Computed values

formula	space group	functional	remark	formation energy from the elements [eV per atom]
In2AlP3	Cm	HSE06 hybrid DFT	-	-0.4
Al2Ga3InMn6	Cm	MACE-MPA-0 (machine-learned potential)	doubtful: it relaxed to a cell whose proportions differ from the given one's by over 8%	-0.1
S2Se2SnZr	Cm	r2SCAN meta-GGA	doubtful: it includes the strain energy of another functional's geometry	-1.0
Ag2HgS4Si	Pmn2_1	optPBE-vdW	doubtful: it includes the strain energy of another functional's geometry	-0.4
Y6Ni6AlGa2	Immm	r2SCAN meta-GGA	-	-0.6
Al8CuRh2	C2/m	DFT-LDA	doubtful: it includes the strain energy of another functional's geometry	-0.5
Ir7NiSn4	C2/m	HSE06 hybrid DFT	doubtful: it includes the strain energy of another functional's geometry	-0.1
Cl3CrF3La	Fmm2	r2SCAN meta-GGA	-	-2.8
BiSbSeTe2	Cm	PET-OMat-S+D3(BJ) (machine-learned potential)	-	-0.2
Mg4Cu5Zn	P4/mmm	DFT (PBEsol)	-	-0.1
NiRh4	I4/m	optPBE-vdW	doubtful: it includes the strain energy of another functional's geometry	0.0
Co2IrRhZr4	Amm2	rVV10	doubtful: it includes the strain energy of another functional's geometry	-0.6
La3PtCu	C2/m	optB88-vdW	doubtful: it includes the strain energy of another functional's geometry	-0.5
Hf2NiZr	Pnma	BEEF-vdW	doubtful: it includes the strain energy of another functional's geometry	-0.2
IrNb8	Fmmm	r2SCAN meta-GGA	-	-0.2
AgAlO2	Pna21	DFT (PBEsol)	-	-1.9